DFT results

We ran PBEsol on HSE06 geometries on the H_i-Nb_Zr associate in monoclinic zirconia (charge +1, spin 1/2, about C1 symmetry) and found that its total spin population on the H atoms is 0.02 electrons, its total spin population on the Nb atoms is 0.66 electrons, its total spin population on the O atoms is 0.22 electrons and its total spin population on the Zr atoms is 0.10 electrons.